Calculated properties

PBEsol run on GaAlCO (space group #186), same cell size and shape as InAlCO (remark: without LO-TO splitting) finished: ω_max(Γ) = 693 cm^-1
PBE+U run on Mn7CoCr4O16 (space group #21) finished: atomic volume = 11 Å^3/atom